Task: estimate the DFT (r2SCAN) result for a Mo interstitial defect (Mo_i) in Ge-I.
Answer: distance from the Mo atom to its nearest neighbour, Ge (charge +1) 2.46 Å

Q: What does r2SCAN+rVV10 give for Mo incorporated on the Ge sublattice (MoGe) in α-GeSe (remark: this charge state isn't settled)?
A: The distance from the Mo atom to its nearest neighbour, Ge (charge -2) is 2.47 Å and the displacement of the Mo atom from the lattice site (charge -2) is 0.89 Å.